Calculations on triclinic CaBr2Cl2 (P-1) with DFT (r2SCAN) yield a mean distance from Br to its nearest neighbour of 2.605 Å. Calculations on monoclinic gallium dibromide (C2/m) with rVV10 yield a mean distance from Br to its nearest neighbour of 2.443 Å. Calculations on orthorhombic Cs2SeF2Br2Cl2 (Fmmm) with DFT (r2SCAN) yield a mean distance from Br to its nearest neighbour of 2.603 Å. Calculations on triclinic ordered MoOBr3.5Cl0.5 (P1) with r2SCAN+D3(BJ) yield a mean distance from Br to its nearest neighbour of 2.458 Å.